- W3Mo2C2P3 in P3m1, Ta substituting for Mo (site 2 of 2), 25% Ta: SCAN density of states within about 0.4 eV of the Fermi level 0.323 states/eV per atom